Relaxed structures from a DFT study of RuCl2(CO)3 adsorbed on Ru(0001) precovered with 23.6 B per nm²

They can include metastable forms and reference structures, such as a clean host or a free molecule. Learned potentials proposed many of the starting structures, and made any amorphous part.

A slab (B24C3Cl2O3Ru65), relaxed in rev-vdW-DF2 with the first 32 atoms held:
97
Lattice="10.8425 0 0 -5.4212 9.3898 0 0 0 27.5" pbc="T T F"
Ru 0 1.565 6
Ru 2.711 1.565 6
Ru 5.421 1.565 6
Ru 8.132 1.565 6
Ru -1.355 3.912 6
Ru 1.355 3.912 6
Ru 4.066 3.912 6
Ru 6.777 3.912 6
Ru -2.711 6.26 6
Ru 0 6.26 6
Ru 2.711 6.26 6
Ru 5.421 6.26 6
Ru -4.066 8.607 6
Ru -1.355 8.607 6
Ru 1.355 8.607 6
Ru 4.066 8.607 6
Ru 1.355 0.783 8.138
Ru 4.066 0.783 8.138
Ru 6.777 0.783 8.138
Ru 9.487 0.783 8.138
Ru 0 3.13 8.138
Ru 2.711 3.13 8.138
Ru 5.421 3.13 8.138
Ru 8.132 3.13 8.138
Ru -1.355 5.477 8.138
Ru 1.355 5.477 8.138
Ru 4.066 5.477 8.138
Ru 6.777 5.477 8.138
Ru -2.711 7.825 8.138
Ru 0 7.825 8.138
Ru 2.711 7.825 8.138
Ru 5.421 7.825 8.138
Ru 2.685 1.574 10.237
Ru -1.361 3.885 10.247
Ru -2.724 6.259 10.24
Ru -0.003 6.276 10.223
Ru 2.701 6.274 10.199
Ru -1.341 8.607 10.224
Ru -0.008 1.559 10.265
Ru 5.428 1.579 10.261
Ru 8.141 1.558 10.279
Ru 1.383 3.901 10.287
Ru 4.048 3.892 10.258
Ru 6.803 3.904 10.259
Ru 5.465 6.293 10.269
Ru -4.046 8.601 10.285
Ru 1.397 8.601 10.255
Ru 4.067 8.611 10.264
Ru 4.081 0.815 12.342
Ru 4.093 5.444 12.31
Ru -1.342 5.534 12.333
Ru 1.321 5.461 12.33
Ru 0.008 7.839 12.334
Ru 1.345 0.81 12.388
Ru 0.003 3.133 12.39
Ru 5.39 3.108 12.37
Ru 6.741 0.724 12.465
Ru 9.497 0.783 12.483
Ru 8.098 3.131 12.54
Ru 6.72 5.505 12.5
Ru 2.686 7.764 12.458
Ru 5.499 7.826 12.532
Ru -2.702 7.854 12.535
Ru 2.685 3.218 12.703
B 2.705 6.081 13.73
B 4.121 8.491 13.813
B 8.092 1.597 13.866
B -1.272 3.933 13.883
B 2.59 1.546 13.966
B 6.514 3.942 14.003
B -1.198 7.018 14.019
B -1.204 8.71 14.024
B 2.733 9.268 14.149
B 5.299 0.728 14.19
B 4.16 2.245 14.196
B 8.013 4.611 14.196
B -2.941 6.386 14.159
B 3.542 4.545 14.268
B 0.204 4.559 14.29
B 1.828 4.704 14.316
B 5.171 5.198 14.267
B 5.991 6.595 14.348
B -3.065 9.3 14.29
B -3.956 7.949 14.356
B -1.416 5.473 14.621
B 6.923 0.786 14.818
B 5.008 3.602 14.897
B 3.775 0.677 15.055
Cl 5.42 3.432 16.763
Cl 3.944 0.516 16.932
C 8.146 1.792 16.892
O 9.222 2.2 16.874
Ru 6.396 1.145 17.018
O 1.937 7.664 17.005
C 1.585 8.757 16.974
C 6.266 1.298 18.961
O 6.369 1.324 20.105

A slab (B24C3Cl2O3Ru65), relaxed in rev-vdW-DF2 with the first 32 atoms held:
97
Lattice="10.8425 0 0 -5.4212 9.3898 0 0 0 27.5" pbc="T T F"
Ru 0 1.565 6
Ru 2.711 1.565 6
Ru 5.421 1.565 6
Ru 8.132 1.565 6
Ru -1.355 3.912 6
Ru 1.355 3.912 6
Ru 4.066 3.912 6
Ru 6.777 3.912 6
Ru -2.711 6.26 6
Ru 0 6.26 6
Ru 2.711 6.26 6
Ru 5.421 6.26 6
Ru -4.066 8.607 6
Ru -1.355 8.607 6
Ru 1.355 8.607 6
Ru 4.066 8.607 6
Ru 1.355 0.783 8.138
Ru 4.066 0.783 8.138
Ru 6.777 0.783 8.138
Ru 9.487 0.783 8.138
Ru 0 3.13 8.138
Ru 2.711 3.13 8.138
Ru 5.421 3.13 8.138
Ru 8.132 3.13 8.138
Ru -1.355 5.477 8.138
Ru 1.355 5.477 8.138
Ru 4.066 5.477 8.138
Ru 6.777 5.477 8.138
Ru -2.711 7.825 8.138
Ru 0 7.825 8.138
Ru 2.711 7.825 8.138
Ru 5.421 7.825 8.138
Ru 5.385 1.591 10.234
Ru 8.119 1.581 10.199
Ru -1.36 3.879 10.245
Ru 6.809 3.894 10.237
Ru -0.01 6.281 10.227
Ru 2.702 6.285 10.206
Ru 5.446 6.269 10.231
Ru 0.037 1.577 10.251
Ru 2.687 1.565 10.273
Ru 1.385 3.906 10.272
Ru 4.05 3.908 10.258
Ru -2.718 6.255 10.251
Ru -4.049 8.618 10.304
Ru -1.358 8.605 10.27
Ru 1.384 8.577 10.283
Ru 4.051 8.588 10.275
Ru 9.547 0.743 12.317
Ru 6.73 0.753 12.293
Ru -1.354 5.501 12.347
Ru 1.35 5.495 12.325
Ru 4.1 5.478 12.319
Ru 4.081 0.835 12.406
Ru 0.04 3.143 12.37
Ru 5.368 3.106 12.373
Ru 5.475 7.765 12.424
Ru 6.741 5.463 12.471
Ru -2.717 7.808 12.542
Ru 0.005 7.852 12.471
Ru 1.292 0.825 12.611
Ru 8.11 3.05 12.565
Ru 2.676 3.197 12.709
Ru 2.724 7.893 12.672
B 8.119 1.349 13.711
B 2.74 6.124 13.777
B -1.227 3.827 13.87
B 6.518 3.923 14.002
B 5.061 9.192 14.029
B 5.594 0.083 14.134
B 4.131 2.434 14.094
B -1.258 6.917 14.061
B -1.285 8.594 14.08
B 8.064 4.461 14.213
B 3.592 4.564 14.241
B -2.887 6.229 14.24
B -4.253 8.4 14.194
B -2.855 9.359 14.221
B 2.537 1.715 14.344
B 0.223 4.564 14.255
B 1.856 4.731 14.286
B 5.255 5.324 14.258
B 1.798 9.329 14.263
B 3.47 9.333 14.328
B 6.264 6.664 14.362
B -1.387 5.351 14.643
B 4.011 0.729 14.936
B 5.031 3.685 14.897
Cl 1.81 2.204 16.113
Cl 5.183 3.319 16.77
Ru 3.864 1.196 17.135
C -2.419 8.936 17.28
O -2.917 7.907 17.401
C 5.496 0.344 17.474
O 1.072 9.198 17.678
C 3.474 1.768 19.005
O 3.243 1.938 20.114

A slab (B24C3Cl2O3Ru65), relaxed in rev-vdW-DF2 with the first 32 atoms held:
97
Lattice="10.8425 0 0 -5.4212 9.3898 0 0 0 27.5" pbc="T T F"
Ru 0 1.565 6
Ru 2.711 1.565 6
Ru 5.421 1.565 6
Ru 8.132 1.565 6
Ru -1.355 3.912 6
Ru 1.355 3.912 6
Ru 4.066 3.912 6
Ru 6.777 3.912 6
Ru -2.711 6.26 6
Ru 0 6.26 6
Ru 2.711 6.26 6
Ru 5.421 6.26 6
Ru -4.066 8.607 6
Ru -1.355 8.607 6
Ru 1.355 8.607 6
Ru 4.066 8.607 6
Ru 1.355 0.783 8.138
Ru 4.066 0.783 8.138
Ru 6.777 0.783 8.138
Ru 9.487 0.783 8.138
Ru 0 3.13 8.138
Ru 2.711 3.13 8.138
Ru 5.421 3.13 8.138
Ru 8.132 3.13 8.138
Ru -1.355 5.477 8.138
Ru 1.355 5.477 8.138
Ru 4.066 5.477 8.138
Ru 6.777 5.477 8.138
Ru -2.711 7.825 8.138
Ru 0 7.825 8.138
Ru 2.711 7.825 8.138
Ru 5.421 7.825 8.138
Ru 0.041 1.578 10.242
Ru 2.688 1.565 10.244
Ru 5.392 1.598 10.217
Ru 8.117 1.585 10.194
Ru -1.353 3.882 10.245
Ru 6.812 3.906 10.242
Ru 0.002 6.277 10.245
Ru 2.701 6.288 10.22
Ru 5.441 6.263 10.24
Ru 1.387 3.921 10.279
Ru 4.049 3.921 10.264
Ru -2.72 6.258 10.252
Ru -4.045 8.613 10.304
Ru -1.357 8.587 10.285
Ru 1.383 8.579 10.269
Ru 4.057 8.58 10.273
Ru 6.729 0.761 12.269
Ru 9.529 0.758 12.293
Ru 5.398 3.123 12.339
Ru 4.084 0.805 12.361
Ru 0.059 3.14 12.358
Ru -1.349 5.493 12.351
Ru 4.069 5.537 12.385
Ru 1.394 5.555 12.388
Ru 5.476 7.763 12.434
Ru 6.729 5.464 12.546
Ru -2.7 7.795 12.524
Ru 0.033 7.838 12.516
Ru 1.272 0.791 12.559
Ru 8.102 3.056 12.555
Ru 2.717 3.202 12.593
Ru 2.718 7.888 12.637
B 8.105 1.369 13.695
B -1.229 3.798 13.837
B 2.714 1.611 13.922
B 6.534 3.873 14.046
B 5.055 9.23 13.98
B 2.786 6.066 14.058
B -1.217 6.894 14.086
B -1.284 8.562 14.13
B 5.595 0.089 14.177
B 4.166 2.507 14.162
B 3.616 4.401 14.178
B 8.075 4.433 14.244
B 1.869 4.554 14.213
B 5.272 5.313 14.208
B -2.82 6.196 14.216
B -4.267 8.454 14.172
B 1.797 9.342 14.23
B 0.231 4.48 14.272
B -2.856 9.352 14.272
B 3.463 9.361 14.281
B 6.359 6.695 14.416
B 4.043 0.8 14.646
B -1.336 5.305 14.639
B 5.069 3.731 14.951
Cl 2.971 6.752 15.907
Ru 5.336 6.402 16.628
C 5.572 8.288 16.712
Cl 5.103 3.871 16.861
C 7.152 6.178 17.081
O -5.105 9.355 17.107
O -2.616 6.086 17.476
C 4.742 6.457 18.454
O 4.428 6.503 19.556

A slab (B24C3Cl2O3Ru65), relaxed in rev-vdW-DF2 with the first 32 atoms held:
97
Lattice="10.8425 0 0 -5.4212 9.3898 0 0 0 27.5" pbc="T T F"
Ru 0 1.565 6
Ru 2.711 1.565 6
Ru 5.421 1.565 6
Ru 8.132 1.565 6
Ru -1.355 3.912 6
Ru 1.355 3.912 6
Ru 4.066 3.912 6
Ru 6.777 3.912 6
Ru -2.711 6.26 6
Ru 0 6.26 6
Ru 2.711 6.26 6
Ru 5.421 6.26 6
Ru -4.066 8.607 6
Ru -1.355 8.607 6
Ru 1.355 8.607 6
Ru 4.066 8.607 6
Ru 1.355 0.783 8.138
Ru 4.066 0.783 8.138
Ru 6.777 0.783 8.138
Ru 9.487 0.783 8.138
Ru 0 3.13 8.138
Ru 2.711 3.13 8.138
Ru 5.421 3.13 8.138
Ru 8.132 3.13 8.138
Ru -1.355 5.477 8.138
Ru 1.355 5.477 8.138
Ru 4.066 5.477 8.138
Ru 6.777 5.477 8.138
Ru -2.711 7.825 8.138
Ru 0 7.825 8.138
Ru 2.711 7.825 8.138
Ru 5.421 7.825 8.138
Ru 0.019 1.568 10.25
Ru 5.397 1.607 10.226
Ru 8.127 1.584 10.23
Ru 6.818 3.893 10.246
Ru -2.698 6.254 10.244
Ru -0.009 6.268 10.248
Ru 2.691 6.286 10.195
Ru 5.435 6.266 10.213
Ru -1.341 8.592 10.243
Ru 2.692 1.569 10.252
Ru -1.359 3.876 10.27
Ru 1.394 3.916 10.281
Ru 4.056 3.893 10.277
Ru -4.041 8.621 10.273
Ru 1.386 8.584 10.287
Ru 4.042 8.599 10.292
Ru 6.727 0.765 12.306
Ru 4.076 5.5 12.311
Ru 5.458 7.791 12.33
Ru 4.085 0.785 12.357
Ru 9.536 0.756 12.373
Ru 0.055 3.129 12.378
Ru 5.423 3.14 12.435
Ru -1.349 5.485 12.412
Ru 1.357 5.497 12.351
Ru 6.753 5.509 12.401
Ru -0.005 7.833 12.433
Ru 1.304 0.772 12.481
Ru -2.735 7.804 12.454
Ru 8.105 3.118 12.681
Ru 2.713 3.23 12.669
Ru 2.728 7.89 12.708
B 8.088 1.354 13.75
B 2.751 6.115 13.8
B 2.693 1.587 13.926
B -1.168 3.725 13.931
B 5.318 4.952 13.861
B 4.2 2.374 14.145
B 6.76 4.119 14.089
B -3.635 6.787 14.143
B -1.347 8.449 14.141
B 4.949 8.955 14.072
B 3.641 4.535 14.249
B -1.703 6.797 14.183
B -4.333 8.349 14.24
B 1.733 9.308 14.244
B 0.103 9.38 14.17
B 0.302 4.498 14.25
B 1.921 4.681 14.292
B -2.942 9.328 14.257
B 3.403 9.322 14.344
B 3.978 0.697 14.642
B -1.235 5.224 14.659
B 5.11 3.632 14.898
B 8.263 4.013 14.936
B -2.729 5.811 15.256
Cl 5.472 3.448 16.744
C 7.937 1.579 17.136
Cl -2.987 5.957 17.114
C -1.029 3.378 17.2
Ru 7.947 3.447 17.162
O 7.924 0.437 17.279
O 0.117 3.28 17.26
C 7.644 3.456 19.127
O 7.654 3.421 20.273

A slab (B24C3Cl2O3Ru65), relaxed in rev-vdW-DF2 with the first 32 atoms held:
97
Lattice="10.8425 0 0 -5.4212 9.3898 0 0 0 27.5" pbc="T T F"
Ru 0 1.565 6
Ru 2.711 1.565 6
Ru 5.421 1.565 6
Ru 8.132 1.565 6
Ru -1.355 3.912 6
Ru 1.355 3.912 6
Ru 4.066 3.912 6
Ru 6.777 3.912 6
Ru -2.711 6.26 6
Ru 0 6.26 6
Ru 2.711 6.26 6
Ru 5.421 6.26 6
Ru -4.066 8.607 6
Ru -1.355 8.607 6
Ru 1.355 8.607 6
Ru 4.066 8.607 6
Ru 1.355 0.783 8.138
Ru 4.066 0.783 8.138
Ru 6.777 0.783 8.138
Ru 9.487 0.783 8.138
Ru 0 3.13 8.138
Ru 2.711 3.13 8.138
Ru 5.421 3.13 8.138
Ru 8.132 3.13 8.138
Ru -1.355 5.477 8.138
Ru 1.355 5.477 8.138
Ru 4.066 5.477 8.138
Ru 6.777 5.477 8.138
Ru -2.711 7.825 8.138
Ru 0 7.825 8.138
Ru 2.711 7.825 8.138
Ru 5.421 7.825 8.138
Ru 5.396 1.595 10.224
Ru 8.117 1.576 10.194
Ru -1.354 3.88 10.244
Ru 6.807 3.897 10.249
Ru -2.713 6.255 10.243
Ru -0.009 6.281 10.229
Ru 2.697 6.291 10.201
Ru 5.443 6.273 10.227
Ru 0.04 1.578 10.256
Ru 2.689 1.57 10.254
Ru 1.391 3.908 10.285
Ru 4.041 3.909 10.266
Ru -4.048 8.619 10.307
Ru -1.362 8.591 10.29
Ru 1.386 8.584 10.276
Ru 4.054 8.576 10.289
Ru 9.535 0.746 12.311
Ru 6.729 0.757 12.29
Ru -1.347 5.497 12.336
Ru 1.338 5.499 12.342
Ru 4.09 5.489 12.318
Ru 4.081 0.807 12.376
Ru 5.372 3.116 12.352
Ru 0.038 3.152 12.382
Ru 5.462 7.766 12.448
Ru 6.747 5.474 12.481
Ru -2.696 7.783 12.548
Ru 0.01 7.838 12.51
Ru 1.276 0.793 12.587
Ru 8.126 3.047 12.555
Ru 2.708 3.244 12.723
Ru 2.719 7.896 12.673
B 8.114 1.356 13.71
B 2.733 6.13 13.782
B -1.219 3.845 13.896
B 2.732 1.601 13.979
B 6.53 3.894 13.956
B 5.075 9.256 14.024
B 5.285 5.316 14.142
B -2.803 6.181 14.144
B -1.195 6.828 14.109
B 5.606 0.07 14.176
B 4.179 2.485 14.242
B 8.072 4.443 14.16
B -4.267 8.453 14.17
B -1.257 8.504 14.187
B 0.208 4.613 14.262
B 3.609 4.588 14.258
B 1.853 4.734 14.31
B -2.826 9.322 14.252
B 1.81 9.328 14.257
B 3.479 9.347 14.316
B 6.36 6.667 14.429
B 4.062 0.761 14.662
B 5.089 3.759 14.939
B -1.451 5.294 14.949
C 4.843 6.859 16.737
Cl 5.56 3.852 16.796
Ru 6.599 6.199 16.826
O 3.764 7.246 16.77
Cl -1.844 5.268 16.866
C -3.539 7.924 17.044
O -3.125 8.952 17.345
C 6.591 5.953 18.734
O 6.511 5.899 19.877

A slab (B24Ru64), relaxed in rev-vdW-DF2 with the first 32 atoms held:
88
Lattice="10.8425 0 0 -5.4212 9.3898 0 0 0 27.5" pbc="T T F"
Ru 0 1.565 6
Ru 2.711 1.565 6
Ru 5.421 1.565 6
Ru 8.132 1.565 6
Ru -1.355 3.912 6
Ru 1.355 3.912 6
Ru 4.066 3.912 6
Ru 6.777 3.912 6
Ru -2.711 6.26 6
Ru 0 6.26 6
Ru 2.711 6.26 6
Ru 5.421 6.26 6
Ru -4.066 8.607 6
Ru -1.355 8.607 6
Ru 1.355 8.607 6
Ru 4.066 8.607 6
Ru 1.355 0.783 8.138
Ru 4.066 0.783 8.138
Ru 6.777 0.783 8.138
Ru 9.487 0.783 8.138
Ru 0 3.13 8.138
Ru 2.711 3.13 8.138
Ru 5.421 3.13 8.138
Ru 8.132 3.13 8.138
Ru -1.355 5.477 8.138
Ru 1.355 5.477 8.138
Ru 4.066 5.477 8.138
Ru 6.777 5.477 8.138
Ru -2.711 7.825 8.138
Ru 0 7.825 8.138
Ru 2.711 7.825 8.138
Ru 5.421 7.825 8.138
Ru 5.391 1.597 10.226
Ru 8.12 1.583 10.203
Ru -1.353 3.881 10.244
Ru 6.811 3.9 10.24
Ru -0.005 6.287 10.238
Ru 2.701 6.289 10.208
Ru 5.451 6.271 10.227
Ru 0.032 1.577 10.252
Ru 2.688 1.571 10.253
Ru 1.394 3.909 10.284
Ru 4.046 3.906 10.268
Ru -2.718 6.257 10.256
Ru -4.046 8.617 10.309
Ru -1.357 8.591 10.282
Ru 1.385 8.581 10.278
Ru 4.053 8.589 10.274
Ru 9.537 0.746 12.317
Ru 6.729 0.763 12.283
Ru 1.347 5.501 12.334
Ru 4.094 5.502 12.31
Ru 4.072 0.804 12.373
Ru 0.056 3.139 12.369
Ru 5.384 3.129 12.368
Ru -1.352 5.495 12.353
Ru 5.482 7.766 12.425
Ru 6.745 5.464 12.476
Ru -2.723 7.797 12.548
Ru 0.015 7.849 12.489
Ru 1.278 0.786 12.553
Ru 8.122 3.04 12.576
Ru 2.713 3.261 12.718
Ru 2.721 7.907 12.668
B 8.109 1.35 13.72
B 2.727 6.157 13.779
B -1.205 3.814 13.869
B 2.696 1.602 13.958
B 6.564 3.902 13.999
B 5.044 9.192 14.022
B -1.234 6.898 14.071
B -1.296 8.555 14.116
B 5.58 0.086 14.171
B 4.18 2.405 14.223
B 8.1 4.471 14.188
B -4.284 8.42 14.249
B 1.785 9.328 14.25
B 0.239 4.549 14.28
B 1.863 4.73 14.302
B 3.589 4.674 14.267
B 5.279 5.387 14.254
B -2.853 6.214 14.255
B -2.893 9.341 14.3
B 3.454 9.333 14.323
B 6.316 6.691 14.363
B 5.044 3.733 14.627
B 4.018 0.748 14.68
B -1.358 5.333 14.651
